DFT results

r2SCAN+D3(BJ) run on RuSe2 in C2/m, sheet, 1 layer finished: energy of cleavage = 0.45 J/m2
LDA run on Cd7ZnSe5Te3 in #6, P substituting for Se (site 2 of 5), substituted fraction x = 1/10 (remark: doubtful: the moment doesn't fit the electron count, so bands are partly filled on this k-mesh) finished: total magnetic moment per cell = 0.509 Bohr magnetons, maximum local spin moment = 0.192 Bohr magnetons
r2SCAN run on In5Sn6 in C2/m finished: density of states within about 0.4 eV of the Fermi energy = 0.427 states/eV per atom
r2SCAN run on TaW2Mo8 in #12, (001) surface, film thickness 17.8 Å finished: density of states within about 0.2 eV of the Fermi energy = 0.606 states/eV per atom
HISS run on LaYBi2 in R-3m, neutral Li interstitial, 28-atom cell finished: density of states within about 0.4 eV of the Fermi energy = 0.131 states/eV per atom
r2SCAN run on Hf2ZrRh in P4/mmm finished: density of states within about 0.4 eV of the Fermi energy = 0.937 states/eV per atom
PBEsol run on Sc5MnCu4 in #123 finished: transverse acoustic velocity vT in polycrystalline form = 2.732 km s⁻¹, ΘD (elastic) = 358.8 K
GFN1-xTB (tight binding) run on B3PN2 in Cmcm finished: effective mass of electrons = 0.56 m_0
r2SCAN run on Zn4Al, thin (10-11)-oriented layer, approximately 10 Å thick, {733} in cubic notation (remark: doubtful) finished: density of states within about 0.2 eV of the Fermi energy = 0.294 states/eV per atom
LDA run on La5Ag2In in I4/mcm, neutral Ag-on-La antisite (14-fold site), 32-atom cell, from the pure elements (remark: doubtful: it includes the strain energy of another functional's geometry) finished: formation energy E_f = 0.30 eV
r2SCAN+rVV10 run on Ni3Cu4 in #160 (remark: doubtful: it includes the strain energy of another functional's geometry) finished: E_f = 0.03 eV/atom
r2SCAN run on La4In2O in I4/mmm, (100) surface, 9.8 Å film finished: average nearest-neighbor distance ⟨dNN⟩ = 2.843 Å, z_max − z_min of the slab's atomic positions = 7.992 Å, min. internuclear distance = 2.442 Å
r2SCAN run on RuCo2Ni2Al5 in #38 finished: length of lattice vector a = 2.948 Å, lattice constant b = 4.029 Å, cell length c = 20.18 Å, calculated density = 6.530 g cm⁻³, average nearest-neighbor distance ⟨dNN⟩ = 2.466 Å, Ni–neighbour distance averaged over the 8 closest atoms = 2.505 Å
rev-vdW-DF2 run on RhPdZnGa, thin (110)-oriented layer, roughly 8 Å in thickness, outermost Ga sites occupied by Al finished: computed Eg = 0.00 eV
HSE06 run on MnSn2O2Cl2, Te substituting for Cl in a sheet, 1 in 10 (remark: not the ground state) finished: electron affinity = 4.95 eV
vdW-DF-C09 run on Mo2Se3Te in #187, Cl substituting for Te, substituted fraction x = 1/6 (remark: doubtful) finished: total magnetic moment per cell = 0.194 Bohr magnetons, maximum local spin moment = 0.040 Bohr magnetons
PET-OMat-S (machine-learned potential) run on LaAuSi in #187, (11-20) surface, film thickness 4.3 Å finished: γ_surf = 1.15 J/m2
r2SCAN run on Al7As5Sb2 in Cm finished: length of lattice vector a = 7.111 Å, lattice constant b = 28.90 Å, cell length c = 4.117 Å
AM05 run on MgZn2WO6 in #146, Cu substituting for Zn (3-fold site), substituted fraction x = 1/8 (remark: doubtful: it includes the strain energy of another functional's geometry) finished: energy of substitution = 2.73 eV
HSE06 run on Ag5SnSe6 in C2/m, (010) surface, 5.8 Å film (remark: doubtful: it includes the strain energy of another functional's geometry) finished: γ_surf = 0.33 J/m2
r2SCAN+D3(BJ)-ATM run on ZrPtSSe3 in Pm, sheet, 3 layers finished: energy of cleavage = 0.33 J/m2
PBEsol run on BaO3 in #41 finished: Hill shear modulus = 17.73 GPa, Hill-averaged Young's modulus = 47.82 GPa, ν_VRH = 0.349
r2SCAN run on Cd5S2SeTe2 in #8 finished: computed Eg = 0.90 eV
SOGGA11 run on CoAgCu in #10 finished: total magnetic moment per atom = 0.52 μB per atom
r2SCAN+rVV10 run on ScCoCuSn in #216, Au substituting for Cu, substituted fraction x = 1/8 finished: energy of substitution = 0.00 eV
MS-B86bl run on TiPd6Bi in P4/mmm, neutral Pd vacancy (next to 2 Bi, 8 Pd and 2 Ti), 32-atom cell, from the pure elements (remark: doubtful: it includes the strain energy of another functional's geometry) finished: formation energy E_f = 1.56 eV
N12 run on M'-yttrium tantalate, Sr substituting for Y, substituted fraction x = 1/4 finished: total magnetic moment per cell = 0.945 Bohr magnetons, maximum local spin moment = 0.082 Bohr magnetons
MACE-MPA-0 (machine-learned potential) run on Ta3Mo2Rh in #123 finished: bulk elastic modulus = 251 GPa
HSE06 run on Li3TaNb2Co3Al3 in #44 finished: Hill shear modulus = 110.0 GPa, Hill-averaged Young's modulus = 270.0 GPa, LiTaCoAl–LiNbCoAl mixing energy (F-43m endmembers as reference) = -0.288 meV per atom, ν_VRH = 0.227, isotropic aggregate VP = 6.664 km s⁻¹, transverse acoustic velocity vT in polycrystalline form = 3.960 km s⁻¹
PBEsol run on V5MoSi2 in #115 finished: density of states within about 0.4 eV of the Fermi energy = 1.076 states/eV per atom
PBEsol run on La3AgAl3Ge2 in P31m, neutral Ge interstitial, 27-atom cell finished: density of states within about 0.4 eV of the Fermi energy = 0.432 states/eV per atom
r2SCAN+D3(BJ) run on ZnVO3 in Pnma finished: average volume per atom = 9.5 Å3/atom